Simulation summary

At the PBEsol on HSE06 geometries level, an O vacancy (charge 0; 4.5 Å into the orthorhombic Hf0.5Zr0.5O2 from the interface; nearest its centre are Zr at 2.0 Å, Hf at 2.1 Å and Zr at 2.2 Å) in a stack of orthorhombic Hf0.5Zr0.5O2(100) film on an amorphous SiO2 substrate (remark: atoms' shifts narrowly missed their lab check; one small model of the interface; the alloy is an ordered stand-in) shows an initial-state Zr 3d binding energy shift due to the defect, for a single atom 2.0 Å from the defect centre of 0.01 eV, an initial-state Hf 4f binding energy shift due to the defect, for a single atom 2.1 Å from the defect centre of -0.06 eV, an initial-state Zr 3d binding energy shift due to the defect, for a single atom 2.2 Å from the defect centre of -0.29 eV, an initial-state O 1s binding energy shift due to the defect, for a single atom 2.5 Å from the defect centre of 0.10 eV, an initial-state O 1s binding energy shift due to the defect, for a single atom 2.7 Å from the defect centre of 0.08 eV and a defect-induced O 1s core-level binding energy shift (initial-state approximation, mean of 2 atoms at 2.8 Å from the defect centre) of 0.10 eV.

According to PBEsol ΔSCF on r2SCAN+rVV10 geometries, a C atom (bonded to H and 2 C, and to Rh of the surface; one of 6 alike) of intact adsorbed CoCp2 on bare Rh(111) (coverage 1.01 per nm²) (remark: not checked against measurements; partly dissociated, with a bond stretched by over 18%; includes a rearrangement of the slab) has a work-function-corrected C 1s binding energy shift vs. C with 4 bonded H neighbours in CH4 vapour (Φ of the adsorbate-free surface added) of -1.24 eV.

At the r2SCAN+rVV10 level, wurtzite AlN with Li on 8.33% of the cation sites and Ti on 16.7% of the cation sites (stress-free, one quasi-random Al36Ti8Li4N48 cell, lowest unconstrained path found for polarization reversal in 48 formula units) shows a saddle-point volume per cation site of 21.74 Å3, an axial ratio c/a of the saddle-point configuration of 1.577 and a calculated bandgap energy (at the transition state) of 1.4 eV.

At the LAK on r2SCAN geometries level, an O atom (bonded to 3 Zn at 1.89 to 1.91 Å) in amorphous ternary oxide containing gallium and zinc in a mole ratio of 1 to 5 (defect-free quenched configuration #3) (remark: such values missed their lab check; a learned potential made the glass) shows a ¹⁷O quadrupole coupling constant (C_Q) of 4.29 MHz.

At the DFT (PBEsol) level, Si diffusion in fcc Ir (bulk) (remark: the same calculation in r2SCAN missed its lab check) shows an excess energy of Si on a substitutional site over the most favorable Si configuration there of 0.00 eV and an energy of the Si_Ir–V_Ir pair relative to the most stable Si state there of 1.73 eV.

At the HSE06 ΔSCF on r2SCAN geometries level, a Zn atom (with a share of the trapped electrons; neighbours O at 1.94, 2.04 and 2.21 Å; nearest metal Ga at 2.51 Å; 1.56 Å from the defect) at an O vacancy (charge 0; the missing O was bonded to 1 Ga and 3 Zn; nearest metals Zn at 1.6 Å, Ga at 1.7 Å, Zn at 2.3 Å, Zn at 2.5 Å and In at 3.2 Å) in amorphous In-Ga-Zn-O (In:Ga:Zn = 3:2:1) (remark: not checked against measurements; a learned potential made the glass) shows a core-electron binding energy shift ΔCEBE of Zn 2p from the Zn mean in the defect-free film of -0.23 eV.

At the r2SCAN molecular dynamics level, a recoil event initiated on the tungsten sublattice of tungsten(IV) selenide (2H phase, Se coordination 6, 150 atoms, 0 K, r2SCAN+rVV10 a and c, Miller-Bravais recoil direction [1 -0.71 -0.29 -0.73], 24° from the nearest bond, impact parameter 1.0 Å relative to the Se atom 2.3 Å ahead) shows a highest kinetic energy reached by any atom except the primary knock-on atom after a recoil of 29.7 eV of 12.7 eV, a highest kinetic energy reached by any atom except the primary knock-on atom after a recoil of 32.6 eV of 14.1 eV and a highest kinetic energy reached by any atom except the primary knock-on atom after a recoil of 35.7 eV of 15.5 eV.

At the RPBE level, an individual Bi atom on the (100) surface of Au (remark: the same calculation in r2SCAN+rVV10 missed its lab check on metal adatoms) shows an energy of adsorption from the free atom (negative for stable adsorption) of -2.793 eV.

According to r2SCAN ΔSCF on r2SCAN+rVV10 geometries, an F atom (bonded to Si; one of 2 alike) of intact adsorbed SiF2 on SiO2(101) (α-cristobalite, OSiMe3: 2.4 nm⁻², OH: 2.4 nm⁻²) (adsorbed at a surface density of 0.61 × 10¹⁴ per cm²) (remark: not checked against measurements; one of several forms of this termination; at best metastable, as a reacted form is lower) has a F 1s binding energy shift relative to F bonded to Si in gas-phase SiF2 of -2.53 eV, a F 1s BE shift, initial-state part (reference: F bonded to Si in gas-phase SiF2) of -1.20 eV and a final-state component ΔE_final of the F 1s shift from F bonded to Si in SiF2 gas of -1.33 eV.

At the r2SCAN meta-GGA level, an In atom (bonded to 6 O; 3.81 Å from the defect) at interstitial H (charge +1; as a hydroxyl; nearest metals In at 2.6 Å, In at 2.7 Å, In at 2.7 Å, In at 3.0 Å and In at 3.1 Å) in amorphous In-Ga-Zn-O (In:Ga:Zn = 4:1:1) (remark: such values missed their lab check, which had only other elements; a learned potential made the glass) shows a ¹¹⁵In quadrupolar coupling constant C_Q of -199 MHz and an asymmetry parameter η of the electric field gradient tensor of 0.31.

According to r2SCAN meta-GGA, O vacancy with added N near the amorphous Al2O3/amorphous InGaZn4O7 interface (d_int = 2.2 Å (in a-InGaZn4O7, from interface #1)) (remark: one site in one model; a metastable level in HSE06; the glass itself may hold the carrier; the defect moves or rebonds away from this site; includes a wider rearrangement of the stack; the same calculation in HSE06 missed its lab check) has an E_t − E_v (+4/+3), a-InGaZn4O7 of 0.51 eV.

According to r2SCAN-D4//ωB97X-D3(BJ), the pre-reaction complex of the gas-phase protolysis RhCl(PF3)2 + (CH3)2NNH2 → Rh(CH3N(CH3)NH)(PF3)2 + HCl (multiplicity: singlet) (remark: not checked against measurements) has a ΔH(298 K) relative to separated reactants of -159.9 kJ mol⁻¹.

According to RPBE//rev-vdW-DF2, the dissociation of adsorbed Si3H8 into adsorbed SiH3SiH2 and SiH3 on Si-terminated TaSi2(10-12) with 7.9 preadsorbed Br atoms per nm² (1.53 nm² of surface per periodic cell) (remark: not checked against measurements; the surface itself rearranges; an adsorbed state may be short-lived; it may split as it lands; the layer has a lower arrangement that the search missed; may include a further rebuilding of the surface) has a reaction energy with each species adsorbed separately of 2.61 eV.

According to HSE06 hybrid DFT, the (N_O–Y_Hf) defect complex in monoclinic hafnium(IV) oxide in P21/c, No. 14 (charge +3, spin 1/2, on the O site with 3 Hf at a mean 2.08 Å, about C1 symmetry, nucleus: O with 1 N at 1.36 Å and 3 Hf at 2.26 to 2.36 Å, 1.36 Å from the atom with the most spin) has a ¹⁷O A-tensor eigenvalue of smallest magnitude of 6.97 MHz, a ¹⁷O HFC principal value A_ii (second largest in magnitude) of 9.38 MHz, a ¹⁷O HFC principal value A_ii (greatest in magnitude) of -57.5 MHz and a core spin-polarisation contribution to A_iso(¹⁷O) of 15.6 MHz.

At the ωB97M-V/SMD//B3LYP-D4 level, the oxidation of the Ge–Ge bond in the Ge model cluster Ge(GeH3)(OH)2-GeH3 by aqueous Br2 (concerted oxidation with 3 additional explicit waters, etchant concentration 1 mol L⁻¹) (remark: this method missed its lab check; the change with temperature is unreliable; ωB97M-V's barriers for Ge and SiGe are far above those from measured etch rates) shows a Gibbs energy of activation at 80 °C taken as the largest increase from the reactants or any preceding minimum of 95.4 kJ mol⁻¹ and a log10(k_Eyring/s⁻¹) per bond at 80 °C with 1 mol/L etchant of -1.2.

According to r2SCAN+rVV10, the reaction F* + BF2* → BF3 (ligand's removal by a reducing agent's fragment; following BF3 → BF2* + F*; the grafted B is bonded to one Al of the surface) on bare Al(111) (1.10 nm² cell) has a TS distance between the B and F atoms that become bonded of 1.97 Å, a transition-state interatomic distance of the B–Al bond broken in the reaction of 2.22 Å, a transition-state interatomic distance of the F–Al bond broken in the reaction of 1.74 Å and a lower bound on the TS imaginary frequency of 167 cm⁻¹.